r2SCAN predicts that an Al vacancy near the interface of Si3N4 on the polar faces of Al0.25Ga0.75N (5.8 Å into the Al0.25Ga0.75N from interface 1, the metal face, (0001), of Al0.25Ga0.75N against Si3N4, at a site bonded to 4 N) (remark: one site in one model; the same calculation in HSE06 missed its lab check) has an energy of the 0/-1 transition level relative to the valence-band edge of Al0.25Ga0.75N of 1.19 eV and an energy of the -1/-2 transition level relative to the valence-band edge of Al0.25Ga0.75N of 1.17 eV.